- monolayer of MoS2 with S replaced by O at 8.6 per nm², recoil ejection of MoO from the surface, kick along the outward normal to the group MoO as a whole with ligands that it shared with its neighbours, which has 3 Mo-S, 2 Mo-O and 2 O-Mo bonds to the surface and whose Mo lies 1.63 Å below the highest atom, 1.40 nm² cell at 0 K, one trajectory after a recoil of 18.8 eV: r²SCAN molecular dynamics atomic-sphere magnetic moment of the MoO group at t = 86.98 fs 2.59 Bohr magnetons, atomic-sphere magnetic moment of the MoO group at t = 107.1 fs 2.51 Bohr magnetons, atomic-sphere magnetic moment of the MoO group at t = 129.14 fs 2.98 Bohr magnetons, atomic-sphere magnetic moment of the MoO group at t = 153.56 fs 2.76 Bohr magnetons, atomic-sphere magnetic moment of the MoO group at t = 179.08 fs 2.85 Bohr magnetons, atomic-sphere magnetic moment of the MoO group at t = 206.17 fs 3.02 Bohr magnetons